Compound	Case	Method	Remark	Electron effective mass [m_e]
Mo2SSe3	freestanding sheet, in-plane εxx = εyy = -0.8%	GGA-PBEsol	doubtful	0.65